[DFT (r2SCAN)] cubic LaAlO3(100) surface, outermost layer a half layer of LaO, subsurface AlO2: E − E_VBM of occupied surface states = 0.17 eV, E_CBM − E_SS (lowest unoccupied surface state) = 0.81 eV, direction-averaged surface stress (tensile positive) = 0.5 N/m
[DFT (r2SCAN)] Pr(SO4)Cl(100) surface [P21/c], outermost layer a half layer of O, subsurface SO: displacement of surface oxygen atoms away from the middle of the slab = 0.02 angstrom